Simulation summary

monolayer HfSSe on monolayer GaSe, S-Hf-Se from the bottom, in AbbA AcB stacking (stacking listed bottom to top, anions in uppercase, layers strained to a common in-plane lattice constant) was studied in rev-vdW-DF2 (remark: not checked against measurements; sensitive to the choice of valence shells), where its energy difference from the AbbA BaC stacking order equals 57.41 meV per unit cell and its interlayer spacing d (between the facing atomic planes) equals 3.662 Å.

a PtSSe-GaS heterobilayer in AbbA CbA stacking with PtSSe uppermost, its Se atoms at the interface, Pt in the middle and S outermost (stacking listed bottom to top, anions in uppercase, layers strained to a common in-plane lattice constant) was studied in r²SCAN+rVV10 (remark: not checked against measurements), where its energy difference from the AbbA BaC stacking order equals 5.49 meV per unit cell, its interlayer spacing d (between the facing atomic planes) equals 3.207 Å, its electrostatic potential difference (vacuum above minus vacuum below) equals -851.4 mV, its frequency of the shearing vibration between rigid layers equals 14.3 1/cm, its rigid-layer breathing mode frequency equals 25.2 1/cm and its bottom-to-top interlayer electron transfer Δn equals 3.09 ×10¹² cm⁻².